At the LDA level, AlScN₂ (P4/mmm) shows a second-order elastic constant C33 of 438.7 GPa and a second-order elastic constant C44 of 210.5 GPa. According to PBE+D4, GaIn₂N₂As (Imm2) has a near-Fermi-level density of states (DOS, window half-width ≈ 0.2 eV) of 0.163 states/eV per atom. At the PBE level, PtHf₃S₈ (R3̄m) shows a D_calc of 6.116 g/cm3, an average nearest-neighbor distance ⟨dNN⟩ of 2.487 angstrom, a unit cell dimension a of 7.329 angstrom, a c of 17.28 angstrom and an average nearest-neighbor distance at the 6-coordinate Hf site of 2.555 angstrom. At the PBEsol level, MoHf₂CN₂ (P3m1) (-0.5% biaxial strain in the (0001) plane) shows a strain perpendicular to the (0001) plane of 0.445 %.